Calculated properties

Co (Fm-3m), neutral monovacancy, ferromagnetic
functional: RPBE
remark: not checked against measurements
ΔEf: 1.70 eV
experimental value: Co (fcc, Fm-3m): vacancy formation energy = 1.25 eV (polycrystal, 833 to 1333 K, inferred from quenched-in internal friction, attribution to single vacancies uncertain, quenching)

Ni (Fm-3m), neutral monovacancy, ferromagnetic
functional: r²SCAN on rescaled RPBE geometries
remark: not checked against measurements; this functional tends to overestimate metals' moments
ΔEf: 1.52 eV
experimental value: Ni (Fm-3m): vacancy formation energy = 1.74 eV

TiAl3 (I4/mmm), neutral Al vacancy, the lowest of the inequivalent Al sites, removed Al referred to the pure element
functional: r²SCAN+rVV10 on rescaled r²SCAN geometries
remark: not checked against measurements
ΔEf: 2.61 eV

VN (P-6m2), neutral vanadium-site vacancy, removed V referred to the pure element
functional: r²SCAN
remark: not checked against measurements
ΔEf: 4.61 eV